DFT results

formula; symmetry; case; method; remark; result
CaAl2As2O7; R32; -; hybrid DFT (HSE06); -; computed energy band gap 5.5 eV
KCu2S3; Cmcm; neutral Cu vacancy; DFT (r2SCAN); -; change in total cell magnetization due to one vacancy 0.00 μB
C2 Si1 Ti4; Cmcm; -; DFT (r2SCAN); -; heat of formation -0.9 eV atom⁻¹
Rh-In compound Rh₂In₃; P-3m1; -; DFT (r2SCAN); -; mean atomic volume 19 Å³ per atom
barium nickel germanide (BaNiGe); Pnma; -; DFT (LDA); -; "shear modulus 23 GPa; modulus of elasticity in tension 61 GPa"
Al1 C1 N1 Si1; P3m1; -; hybrid DFT (HSE06); -; mean atomic volume 10 Å³ per atom
(111) B2 Cd3 O6 surface; P-1; -; DFT (r2SCAN); -; surface energy per unit area 0.8 J m-2
Ba2 Ge1 N1; Pnma; -; r²SCAN+rVV10; -; mean atomic volume 28 Å³ per atom
Li3Mn3Ti2O10; P-1; -; r²SCAN+U; -; "largest local moment 3.36 μB; saturation magnetic polarisation J_s 0.00 T; E(lowest non-FM order) − E(FM) -13 meV per magnetic atom"
Zr-Fe-Sn compound Zr₆FeSn₂; P-62m; -; DFT (r2SCAN); -; heat of formation -0.4 eV atom⁻¹
Ge1 In2 Mg1 N4; I-42m; -; the study of doping limits (r²SCAN, against HSE06's band edges); -; "n-type dopability limit below the conduction-band minimum (CBM) -1.16 eV; p-type pinning energy relative to the VBM 1.32 eV"
Ca1 Ga1 La1 Mo1 O6; Pc; -; r²SCAN+U; -; "density 6.10 g/cc; signed distance to the hull of all other phases (positive above) 22 meV per atom"
magnesium mercury cadmium telluride (MgHg₂Cd₂Te₅); I-4m2; carbon interstitial; the study of a defect (r²SCAN+rVV10, against HSE06's band edges); -; "ΔE_f of the defect at midgap under optimal growth conditions for its formation 4.93 eV; midgap interstitial formation energy E_form relative to the elemental phase 4.93 eV"
calcium tungsten oxide (Ca₂WO₅); P2₁/c; -; hybrid DFT (HSE06); -; computed minimum direct energy gap 4.24 eV
V-Ni compound V₃Ni; Pm-3n; -; DFT (r2SCAN); -; magnetic moment 0.0 μ_B/atom
F1 P5 Sr8; P1; -; hybrid DFT (HSE06); -; computed energy band gap 1.5 eV
Ti-In compound Ti₂In₃; P4/m; -; DFT (PBEsol); -; bulk modulus K 98 GPa
titanium vanadium oxide (Ti₃VO); Pm-3m; -; DFT (r2SCAN); -; mean atomic volume 14 Å³ per atom
Pd-Cu-Al compound Pd₂CuAl₄; R-3m; -; r²SCAN+rVV10; -; "density 6.09 g/cc; signed distance to the hull of all other phases (positive above) 30 meV per atom; cohesive energy 4.60 eV atom⁻¹; D(E_F) 0.29 per eV per atom"
Ca2 K3 O6 Sb1; C2/m; -; r²SCAN+rVV10; -; magnetic moment 0.0 μ_B/atom
As12 Be8 Bi1 P3 Sn8; C2; -; r²SCANh; -; heat of formation -0.2 eV atom⁻¹
Ca4 Ge2 O1; P2₁/m; -; DFT (r2SCAN); -; heat of formation -1.3 eV atom⁻¹
iridarsenite (IrAs₂); -; -; G₀W₀@r²SCAN (with r²SCAN's spin-orbit coupling added); -; "computed min. direct gap (G0W0, incl. SOC) 1.52 eV; computed ΔE_g (direct minus fundamental, SOC-corrected G0W0) 0.35 eV"
manganese cobalt silicide (Mn₂Co₃Si); Cmmm; (010) facet; DFT (r2SCAN); -; r²SCAN adsorption energy of O -0.874 eV
lanthanum holmium silicide (LaHo₂Si₄); Immm; -; DFT (r2SCAN); -; "density 6.48 g/cc; signed distance to the hull of all other phases (positive above) -13 meV per atom; D(E_F) 0.35 per eV per atom"
TaRu7; P-6m2; interstitial H; DFT (r2SCAN); -; "interstitial hydrogen binding energy 0.03 eV; relaxation volume Ω_rel of an interstitial hydrogen atom 2.0 Å³; change in total cell magnetisation on addition of one hydrogen atom 0.00 μB"
gadolinium antimonide (Gd₄Sb₃); I-43d; (110) facet; r²SCAN+rVV10; -; surface energy per unit area 1.2 J m-2
chromium nickel boride (CrNi₂B₄); Immm; (001) facet; DFT (r2SCAN); on (001), S next to Ni, H to B; DFT-r2SCAN energy of side-by-side H₂S dissociation products -0.91 eV
lanthanum magnesium germanide (LaMg₆Ge₂); P4/mmm; -; DFT (r2SCAN); -; "shear modulus 35 GPa; modulus of elasticity in tension 85 GPa"
Zn2Sc2O5; R3m; -; r²SCAN+rVV10; -; magnetic moment 0.0 μ_B/atom
Er-Pd-In compound ErPdIn; P-62m; -; r²SCAN+rVV10; -; bulk modulus K 104 GPa
As1 S6 Sb3; Pmc2₁; -; DFT (r2SCAN); -; bulk modulus K 20 GPa